First-principles data

formula; space group; system; functional; volume that one added Ag atom takes up [Å³]; change of the cell's net moment with one Ag atom added [μB]
BaF7V; Pa-3; silver in an interstitial position; r2SCAN; 124.4; 1
Tl2CdTe4; I-4; interstitial Ag; r2SCAN+rVV10; 29.8; 0.00
O6ReTa; P21; silver in an interstitial position; r2SCAN; 22.5; 0.00
In4S4Se4Ti; R3m; silver in an interstitial position; r2SCAN+rVV10; 27.6; 0.93
Hg2In8S13Se3Sn; R3m; silver in an interstitial position; r2SCAN+rVV10; 21.7; 0.00
In7Se4Te8Tl; P1; silver in an interstitial position; r2SCAN+rVV10; 13.8; 0.00
NaScTi2Se2S4; C2/m; interstitial Ag; r2SCAN+rVV10; 3.1; 0.00
rutile germanium dioxide; P42/mnm; silver in an interstitial position; r2SCAN; 31.5; 0.00
GaSbSe8Zn4; P-4; silver in an interstitial position; r2SCAN+rVV10; 32.5; 0.00
gallium fluoride; Cmcm; silver in an interstitial position; r2SCAN; 6.5; 0.81